We ran PBEsol on neutral S on the Br site (SBr) in NaSO₂Br in P2₁/m (30-atom cell) and found that its cell spin magnetic moment is 1 Bohr magnetons and its largest local spin magnetic moment μ_spin is 0.160 Bohr magnetons.

We ran TM on the neutral Cs vacancy (VCs) in CuCsS in Cmcm (36-atom cell) and found that its cell spin magnetic moment is 1 Bohr magnetons and its largest local spin magnetic moment μ_spin is 0.073 Bohr magnetons.

When a neutral Hg self-interstitial (Hgᵢ) in Zn₃Hg₄CdTe₈ in Cmm2 (32-atom cell) is calculated with TM (remark: doubtful), the cell spin magnetic moment is 0.245 Bohr magnetons and the largest local spin magnetic moment μ_spin is 0.059 Bohr magnetons.

When substitutional Hf on the Ca site (HfCa) in scheelite-type calcium tungstate (25% Hf) is calculated with PBEsol+SOC (remark: doubtful: the moment doesn't fit the electron count, so bands are partly filled on this k-mesh), the cell spin magnetic moment is 1.055 Bohr magnetons, the largest local spin magnetic moment μ_spin is 0.667 Bohr magnetons and the largest orbital moment magnitude on any atom is 0.082 Bohr magnetons.

We ran PBEsol+SOC on Sb substituting for Pb in PbBrI in Pnma (1 in 8) and found that its cell spin magnetic moment is 0.981 Bohr magnetons, its largest local spin magnetic moment μ_spin is 0.311 Bohr magnetons and its largest orbital moment magnitude on any atom is 0.053 Bohr magnetons.

When substitutional Sr on the K site (SrK) in ZnKRbGe in Amm2 (1 in 8) is calculated with r2SCAN (remark: doubtful), the cell spin magnetic moment is 0.000 Bohr magnetons and the largest local spin magnetic moment μ_spin is 0.000 Bohr magnetons.

When neutral Li on the Ta site (LiTa) in AlCoTaLi in F-43m (32-atom cell) is calculated with PBEsol (remark: doubtful: the moment doesn't fit the electron count, so bands are partly filled on this k-mesh), the cell spin magnetic moment is 2.666 Bohr magnetons and the largest local spin magnetic moment μ_spin is 0.269 Bohr magnetons.

We ran r2SCAN on the neutral Sr vacancy (VSr) (site 1 of 2) in SnTi₂Sr₃O₉ in P-3m1 (30-atom cell) (remark: doubtful) and found that its cell spin magnetic moment is 2 Bohr magnetons.

We ran r2SCAN+D3(BJ)-ATM on a neutral Bi self-interstitial (Biᵢ) in BiAuSr₂O₆ in C2/m (50-atom cell) and found that its cell spin magnetic moment is 1 Bohr magnetons and its largest local spin magnetic moment μ_spin is 0.158 Bohr magnetons.

When substitutional P on the O site (PO) (site 2 of 3) in clinopyroxene magnesium metagermanate (1 in 24) is calculated with PBEsol, the cell spin magnetic moment is 1 Bohr magnetons and the largest local spin magnetic moment μ_spin is 0.346 Bohr magnetons.

We ran vdW-DF2 on substitutional Br on the O site (BrO) (next to 2 Sc and 1 Ta) in wolframite-type scandium tantalate (1 in 16) and found that its cell spin magnetic moment is 1 Bohr magnetons.

We ran LDA on substitutional Zn on the Ga site (ZnGa) (site 2 of 4) in Al₄Ga₄TeSe₇ in P3m1 (1 in 16) (remark: doubtful) and found that its cell spin magnetic moment is 0.476 Bohr magnetons and its largest local spin magnetic moment μ_spin is 0.071 Bohr magnetons.